Calculated properties

crystal; symmetry; system; functional; remark; result
zinc selenide ZnSe; -; Sc_Zn center, charge-state-specific ground-state geometry; r²SCAN; not checked against measurements; one third of the trace of the isotropic elastic dipole tensor, Tr(P)/3, in the +1 charge state with the Fermi energy at the valence-band edge (positive if the defect expands the lattice) 6.0 eV
amorphous InGaO_x (In/Ga = 1/5); -; "Ga atom (neighbours O at 1.77, 1.87, 1.88 and 2.06 Å; nearest metal Ga at 2.95 Å; 2.31 Å from the defect) at an O vacancy (charge +2; the missing O was bonded to 1 In and 2 Ga; nearest metals Ga at 2.1 Å, Ga at 2.3 Å, In at 2.4 Å, Ga at 3.1 Å and Ga at 3.2 Å)"; r²SCAN; "not checked against measurements; a learned potential made the glass; includes a lasting rearrangement of the glass; without the cell's charged background, about 0.2 eV higher per unit of positive charge; with the core hole its sign may differ"; "initial-state Ga 1s binding energy relative to the average for gallium in the defect-free film 0.18 eV; initial-state Ga 1s core-level binding energy shift relative to the same atom in the defect-free structure 0.68 eV"
amorphous InZnO_x (In/Zn = 2/1); -; "O atom (bonded to 2 In and 1 Zn; 2.77 Å from the defect) at interstitial H (charge -1; as a hydroxyl; nearest metals Zn at 2.4 Å, Zn at 2.5 Å, In at 2.7 Å, In at 2.8 Å and In at 3.0 Å)"; LAK on r2SCAN geometries; "such values missed their lab check; a learned potential made the glass; metals trap two of the electrons, and in HSE06 such forms are almost never as stable as charge +1; includes a lasting rearrangement of the glass; the sign means little, as η is near 1"; C_Q (e²qQ/h) of ¹⁷O -2.66 MHz
amorphous InZnO_x (In/Zn = 1/3); -; O atom (bonded to 1 In and 3 Zn at 1.98 to 2.12 Å), defect-free quenched configuration #7; r²SCAN; "such values missed their lab check; a learned potential made the glass"; "C_Q (e²qQ/h) of ¹⁷O 2.89 MHz; EFG asymmetry parameter η 0.04"
wurtzite AlN; P63mc; Ca on Al's site next to Zn on Al's site, charge +1, spin 3/2, about Cs symmetry, nucleus: Ca with 5 N at 2.19 to 2.74 Å, part of the defect, 2.22 Å from the atom with the most spin; DD-PBE0 on HSE06 geometries; "a state with opposed spins is lower; the ground state is unsure"; "⁴³Ca quadrupolar coupling constant CQ 3.54 MHz; Voronoi atomic spin population ρ 0.126 electrons"
EtOH adsorbed on amorphous Si3N4 with 4.3 F and 4.3 NH per nm²; -; molecular adsorption, coverage 0.86 nm⁻²; ωB97M-V//r2SCAN+rVV10; "not checked against measurements; one small patch, and a learned potential made the glass; the surface is metastable, as it has a lower form"; adsorption energy, negative when adsorption is favourable -0.71 eV
gas-phase dissociation SePhCl⁻ → SePh⁻ + Cl; -; -; ωB97M-V//ωB97X-D3(BJ); not checked against measurements; energy change on dissociation at 0 K 2.02 eV
a single Ni adatom at a close-packed step of Pt(100); -; -; transition-state theory on PBEsol with r2SCAN+rVV10's prefactor; the same calculation in r2SCAN+rVV10 missed its lab check on barriers; "downhill hop rate across the step edge, per path, 25 °C 6.9e-08 s⁻¹; downhill hop rate across the step edge, per path, 100 °C 0.00065 s⁻¹; downhill hop rate across the step edge, per path, 250 °C 22 s⁻¹; downhill hop rate across the step edge, per path, 400 °C 7100 s⁻¹"
(NH2 + H)/Si(100)-(2×1) (one pair per dimer, all NH2 on one side of the row); -; "surface N atom (bonded to 2 H and Si, and to B of the adsorbate; level with the adsorbate-free surface's top heavy atom) beside intact adsorbed BF3, adsorbed at an areal density of 0.85/nm²"; PBEsol ΔSCF on r2SCAN+rVV10 geometries; its lab check passed, but had no case like this; EB(N 1s) (adsorbate-free surface E_vac = 0, calibrated to one experimental line) 404.28 eV
amorphous-phase Ga2O3; -; "O atom (bonded to 4 Ga; 2.57 Å from the defect) at interstitial H (charge -1; as H on metal; nearest metals Ga at 1.6 Å, Ga at 2.8 Å, Ga at 2.9 Å, Ga at 3.0 Å and Ga at 3.2 Å)"; r²SCAN; "not checked against measurements; a learned potential made the glass; usually not the lowest form at this charge; without the cell's charged background, about 0.2 eV higher per unit of positive charge; with the core hole its sign may differ"; "initial-state O 1s binding energy relative to the average for oxygen in the defect-free film 0.23 eV; initial-state O 1s core-level binding energy shift relative to the same atom in the defect-free structure -0.38 eV"
clean (110) surface of AlAs; -; "reaction Zn(C2H5)2(g) → ZnC2H5* + C2H5* (dissociative adsorption; ZnC2H5 goes to the As atom and C2H5 to the Al atom) at two bonded surface atoms (bare Al and bare As), simulation box cross-sectional area: 1.36 nm2"; r2SCAN+rVV10; -; "ΔZPE of adsorption prior to reaction 0.00 eV; ΔZPE of reaction from the separated reactants to the product 0.01 eV"
In-Ga-Zn oxide (amorphous, 1:2:1 metal atomic ratio); -; O atom (bonded to 2 Ga and 1 Zn at 1.88 to 1.95 Å), defect-free quenched configuration #8; r²SCAN; "such values missed their lab check; a learned potential made the glass"; "C_Q (e²qQ/h) of ¹⁷O 4.15 MHz; EFG asymmetry parameter η 0.10"
m-HfO2; -; H_i-Sr_Hf, charge 0, spin 1/2, about C1 symmetry, nucleus: Sr with 7 O at 2.30 to 2.49 Å and 1 H at 2.75 Å, part of the defect, 2.36 Å from the atom with the most spin; HSE06; "this charge is never the stable one; the isotropic part lacks core polarization"; "smallest-magnitude principal value of the ⁸⁷Sr hyperfine tensor -12.4 MHz; ⁸⁷Sr principal hyperfine coupling constant of intermediate magnitude -12.4 MHz; principal HFCC A(⁸⁷Sr), greatest in magnitude -29.3 MHz"
the aqueous cleavage of the Si-O bond of Si(CH3)F2-OSiH3 (a cluster model of a low-k organosilicate) by HF2⁻; -; 3 further explicit waters, etchant at 1 mol/L, associative path; r2SCAN-D4/SMD//B3LYP-D4; "this method missed its lab check; the vibrations don't confirm a saddle"; "maximum Gibbs energy rise from the reactants or any minimum to a later transition state at 25 °C 46.1 kJ/mol; log10 of the reaction rate per bond in 1/s from the Eyring equation at 25 °C with 1 M etchant 4.7"
homogeneous gas-phase protolytic reaction between Hf(NH2)3Cl and NH3 producing Hf(NH2)4 and HCl; -; -; ωB97X-D3(BJ); -; "ΔrS(298 K, 1 bar) 4.5 J/(mol K); ZPE contribution to the enthalpy of reaction -12.9 kJ/mol"
ordered Hf0.5Zr0.5O2; Pc; H_i-Mg_Hf, polar orthorhombic phase, Hf and Zr in alternate (001) planes, charge 0, spin 1/2, about C1 symmetry, nucleus: O with 1 Hf at 2.00 Å, 1 Zr at 2.10 Å and 1 Mg at 2.13 Å, 2.65 Å from the atom with the most spin; HSE06; this charge is never the stable one; p-orbital spin population in the atom's PAW sphere 0.039 electrons
reaction Ru(acac)2(CO)2* → Ru(acac)2(CO)* + CO* on Ru(0001) precovered with 5.7 CO per nm²; -; 1.59 nm² cell, acac: acetylacetonate; harmonic transition-state theory on rev-vdW-DF2; "this method missed its lab check on clean surfaces' barriers; may be too fast, as any rise to the separated fragments isn't counted"; "log10 kf(200 °C) in s⁻¹ 9.6; log10 kf(300 °C) in s⁻¹ 10.3; log10 kf(400 °C) in s⁻¹ 10.7"
In-Ga-Zn oxide (amorphous, 10:1:1 metal atomic ratio); -; O atom (neighbours Ga at 1.91 Å (which has 5 O), Zn at 2.05 Å (5 O), In at 2.31 Å (6 O), In at 2.57 Å (6 O)), 1 eV broadening applied, energies calibrated with the experimental ZnO peak, for defect-free quenched realization 7 after reorganising to a lower-energy structure; r2SCAN with a full core hole; "not checked against measurements; a learned potential made the glass"; "cross section at the 1st of 3 maxima in the O K-edge NEXAFS spectrum 1.32 Mb; oxygen K-edge photoabsorption cross section at peak 2 of 3 0.80 Mb; peak absorption cross section σ_peak at the oxygen K edge (3rd peak out of 3) 0.42 Mb"
gallium phosphide GaP; F-43m; Li interstitial at a (110) APB, boundary laterally shifted from the ideal geometry, q = +1, referenced to the defect's lowest-energy bulk site; r2SCAN (VASP); not checked against measurements; "E_site at d = 4.8 Å from the fault center (neighbors: 4 Ga, 6 P) 0.222 eV; E_seg (6.8 Å from the fault midplane, coordinated by 4 P) 0.016 eV; E_site at d = 8.7 Å from the fault center (neighbors: 4 Ga, 6 P) 0.217 eV"
zirconium nitride ZrN; Fm-3m; tensile axis ∥ [110], all other σij = 0; PBEsol; -; "σ_true (tension, ε = 1%) 3.52 GPa; σ_true (tension, ε = 2.5%) 8.58 GPa; σ_true (tension, ε = 5%) 16.4 GPa; σ_true (tension, ε = 7.5%) 23.4 GPa; σ_true (tension, ε = 10%) 29.9 GPa; σ_true (tension, ε = 12.5%) 35.1 GPa"
HfO2 on Si(001); -; "Hf atom (bonded to 6 O at 2.06 to 2.42 Å; 2.1 Å from the defect's centre; 6.8 Å into the amorphous HfO2 from the interface) at an O vacancy (charge 0; 5.3 Å into the amorphous HfO2 from the interface) in a stack"; HSE06 ΔSCF; "atoms' shifts narrowly missed their lab check; one small model of the interface; the frozen core made Hf's shifts 21% too large in test molecules"; hafnium 4f binding energy minus its average over the interior of the amorphous HfO2 lacking the defect -0.64 eV
Hf0.5Zr0.5O2 in the tetragonal P42/nmc structure with Ba replacing 3.12% of the cations, charge-balanced by vacancies on 1.56% of the O sites; -; film constrained in plane to the (111) net of the polar phase, biaxially strained by +2%, own lowest-energy orientation, alloy modeled by one Zr16Hf15BaO63 SQS; HSE06 on r2SCAN+rVV10 geometries; "not checked against measurements; the tetragonal cell is distorted, and is tetragonal only on average"; "highest occupied level relative to that of the polar Pca2_1 film, aligned at the anions 0.04 eV; CBM relative to the polar Pca21 film's CBM, anion-aligned 0.10 eV"
atomic F on the Si/Ti-terminated C54-TiSi2(131) surface; -; axes chosen so that a < b < c, 1.4 fluorine atoms per square nanometre, energetically most favourable site; rev-vdW-DF2; -; "vertical offset of F above the highest atoms of the clean substrate 1.95 angstrom; distance from the fluorine atom to its nearest titanium neighbor 1.80 angstrom; Bader charge on F -0.65 e"
CH3CH2I adsorbed on Rh(111) precovered with 6.0 Cl per nm²; -; 1.01 nm² cell; optB88-vdW//rev-vdW-DF2; the same calculation in rev-vdW-DF2 missed its lab check on clean surfaces; "surface binding energy of the adsorbate, Eb (negative if bound) -1.12 eV; change in adsorption energy relative to the clean surface (positive = weaker binding) 0.20 eV"